Computed values

BeHgS2 (R3m, #160)
functional: GLLB-SC
calculated E_g^dir: 1.845 eV

nickeline (nickel arsenide) (P63/mmc, #194)
functional: DFT-r2SCAN
density of states within about 0.2 eV of the Fermi energy: 0.474 states/eV per atom
⟨v_F⟩: 6.586 10⁵ m/s

Pb3SnS4 (P4/mmm, #123)
functional: PBEsol0
calculated E_g: 0.97 eV

CSiO4 (Cmmm, #65)
functional: PBE0
calculated E_g^dir: 4.404 eV